Simulation summary

formula	space group	system	experimental value	method	remark	result
ordered Cd₀.₇₅Mg₀.₂₅S₀.₅Se₀.₅	P3m1	-	-	PBEsol+U	-	cell volume per atom 26 Å³/atom
ordered GaSb₀.₅As₀.₅	P3m1	-	-	DFT-LDA	-	cell volume per atom 25 Å³/atom
Li₅In₃O₄	Pm	at 4 GPa	-	DFT (PBEsol)	-	mean density of states in a window of roughly ±0.4 eV centred on E_F 0.107 states/eV per atom
Zr₂PbBaO₆	Amm2	-	-	DFT (PBEsol)	-	softest optical mode frequency at q = 0 (negative if unstable) -40.52 1/cm; average ε_∞ 5.504; isotropically averaged refractive index n(λ → ∞) 2.346
ordered Si₀.₅Ge₀.₅C₇	Imm2	-	-	HSE06@PBE	-	calculated bandgap energy 2.5 eV
ordered Mg₀.₂₅Zn₀.₇₅S₀.₅Se₀.₅	Pm	+2.4% shear strain between [001] and [100]	-	DFT (PBE)	-	calculated smallest valence-to-conduction band gap at the same k-point 1.600 eV
SnTiSSe₃	-	2D form, +2% uniaxial strain along a shortest lattice vector, other dimensions held	-	HSE06 hybrid DFT	-	work function 6.1 eV
Ni₃IrSi₄	Pm	+1.5% biaxial strain in the (010) plane, other dimensions held	-	r2SCAN meta-GGA	-	calculated bandgap energy 0.0 eV
AlGaNP	P3m1	-1% biaxial strain in the (0001) plane	-	DFT-LDA	-	elastic strain energy 2.364 meV/atom; average in-plane normal stress (+ tensile, − compressive) -2.557 GPa
Al4TeSe2S	P3m1	-	-	PBE0	-	calculated bandgap energy 1.9 eV
ordered BiBr₀.₅I₀.₅Cl₂	-	2D form, +1% biaxial strain in its plane	-	RPBE	doubtful	CBM depth below vacuum 4.3 eV
In₂CaSi₂	P4mm	-	-	AM05	-	cell volume per atom 27 Å³/atom
TaWSe4	P-3m1	-	W0.50Ta0.50Se2 (alloy, CdCl2 type, R-3m): density = 8.999 g/cm³ (powder, X-ray density)	r²SCAN+D3(BJ)	-	crystallographic density D_x 8.822 g/cm³; mean NN distance 2.561 Å; unit cell dimension a 3.376 Å; c 25.96 Å; Ta-site bond length averaged over the 6 nearest neighbours 2.576 Å
ordered Mg₀.₅Cd₀.₅In₂S₄	F-43m	on the lattice of MgCdIn4Se8	-	r2SCAN meta-GGA	-	m_e* 0.13 m_0
Al₃BN₄	Cmc2₁	-	-	DFT (PBE)	-	unit cell dimension a 6.030 Å; b lattice parameter 10.42 Å; c 4.763 Å; crystallographic density D_x 3.281 g/cm³; mean NN distance 1.740 Å
hexagonal diamond (C)	-	-	-	r2SCAN meta-GGA	-	softest optical mode frequency at q = 0 (negative if unstable) 539.8 1/cm